We ran HSE06 on aluminum replacing boron adjacent to a boron-on-nitrogen antisite (Al_B–B_N) in h-boron nitride (at the measured lattice, charge +3, spin 1/2, about Cs symmetry, nucleus: B with 3 N at 1.43 to 1.55 Å, 2.47 Å from the atom with the most spin) (remark: in a test radical the isotropic part was over 25% off the all-electron value) and found that its boron-11 hyperfine tensor eigenvalue closest to zero is 10.9 MHz, its principal ¹¹B hyperfine coupling constant with the second-largest absolute value is 13.3 MHz, its largest-magnitude principal value of A(¹¹B) is 14.5 MHz and its part of the ¹¹B hyperfine constant a_iso due to core-electron spin polarization is -0.48 MHz.